First-principles data

| Formula | Symmetry | System | Theory | Remark | Result |
|---|---|---|---|---|---|
| holmium oxychloride | P4/ncc, no. 130 | orbitals: Cl Ho O | r²SCAN+rVV10 | 4f levels left out | computed excess of a free layer's least direct gap over its band gap 0.03 eV; depth of a free layer's highest filled level below the vacuum's 7.60 eV; step in the vacuum level across a free layer 0.00 eV; computed excess of a free layer's band gap over the crystal's 0.25 eV; exfoliation energy 10.7 meV/Å² |
| Sb2SiS6 | C2/c, no. 15 | - | r²SCAN+rVV10 | - | computed excess of a free layer's least direct gap over its band gap 0.34 eV; depth of a free layer's highest filled level below the vacuum's 6.16 eV; step in the vacuum level across a free layer 0.00 eV; computed excess of a free layer's band gap over the crystal's 0.59 eV; net moment of a free layer 0 μB per nm² |
| Nb2O2BrF5 | P-1, no. 2 | - | rev-vdW-DF2 | - | computed excess of a free layer's least direct gap over its band gap 0.06 eV; depth of a free layer's highest filled level below the vacuum's 8.26 eV; step in the vacuum level across a free layer 0.23 eV; computed excess of a free layer's band gap over the crystal's 0.35 eV; net moment of a free layer 0 μB per nm² |